First-principles data

RPA@r2SCAN run on CoPtSi4 (space group P4/mmm) (remark: doubtful: the cell and its end members may not have kept one structure) finished: alloy formation enthalpy from the Fm-3m parent compounds CoSi2 and PtSi2 = -26.39 meV per atom
r2SCAN run on Co3PtSi8 (space group Pm-3m) (remark: doubtful) finished: alloy formation enthalpy from the Fm-3m parent compounds CoSi2 and PtSi2 = -0.436 meV per atom